{"compound": "CrRuO4", "space_group": "I41md", "method": "r²SCAN+U", "cell volume per atom [A^3/atom]": 10}
{"compound": "monoclinic Bi2 Ir1 Se5", "space_group": "No. 11", "method": "r²SCAN+rVV10", "cell volume per atom [A^3/atom]": 26}